Calculations on trigonal NaAgCdSeS in P3m1 ([1-100] axis strained uniaxially by +1.5%) with CHGNet 0.3.0 (machine-learned potential) yield a volume of 23.7 Å³ per atom.
With PBEsol, we obtain for tetragonal Ni8Zn in I4/mmm a volume of 10.6 Å³ per atom.
With HSE06, we obtain for Sr4PBiS in I4mm (at 2 GPa) a volume of 33.5 Å³ per atom.
Calculations on orthorhombic LiIrSn2 in Cmcm with PBEsol yield a volume of 19.8 Å³ per atom.